Calculated properties

DFT-r2SCAN gives the (10-10) surface plane of hexagonal Nb3Bi2S6 [P63/mcm, No. 193] (NbS2-terminated, with BiNbS2 beneath) a vacuum work function of 4.39 eV. DFT-r2SCAN gives the (011) surface plane of orthorhombic ZnRu6Si5 [Immm, No. 71] (Zn-terminated, with Ru beneath) a vacuum work function of 4.18 eV. DFT-r2SCAN gives the (110) surface plane of cubic Ga2Ti6C [Fm-3m, No. 225] (terminated by half a layer of Ti, with Ti2Ga2C beneath) a vacuum work function of 3.64 eV. DFT-r2SCAN gives the (111) surface plane of cubic InIrCoZr [F-43m, No. 216] (Zr-terminated, with Ir beneath) a vacuum work function of 2.96 eV. DFT-r2SCAN gives the (110) surface of Ca2MnGaO5 [Ima2] (ending in CaO over 2 O) a vacuum work function of 4.56 eV. DFT-r2SCAN predicts that the (001) surface plane of orthorhombic Al5V2Ge5 [Cmcm, No. 63] (Ge-terminated, with Al beneath) has a vacuum work function of 4.53 eV. DFT-r2SCAN predicts that the (100) surface plane of AuCu3-type Sn3Y [Pm-3m, No. 221] (terminated by 2 Sn, with YSn beneath) has a vacuum work function of 4.40 eV. DFT-r2SCAN predicts that the (101) surface plane of tetragonal Zr4CN [I41md, No. 109] (N-terminated, with Zr and Zr2N beneath) has a vacuum work function of 3.60 eV. DFT-r2SCAN predicts that the (010) surface plane of orthorhombic CoScSi2 [Cmcm, No. 63] (Sc-terminated, with 2 Si beneath) has a vacuum work function of 3.25 eV. DFT-r2SCAN predicts that the (01-12) surface plane of rhombohedral Sn4Ti6Hf [R-3m, No. 166] (Sn-terminated, with 2 Ti beneath) has a vacuum work function of 4.31 eV. DFT-r2SCAN predicts that the (001) surface plane of B33 NiZr (NiZr-terminated, with NiZr beneath) has a vacuum work function of 3.87 eV. DFT-r2SCAN predicts that the (100) surface of Sc6Zr2N [C2/c] (ending in Sc3Zr over N) has a vacuum work function of 3.96 eV.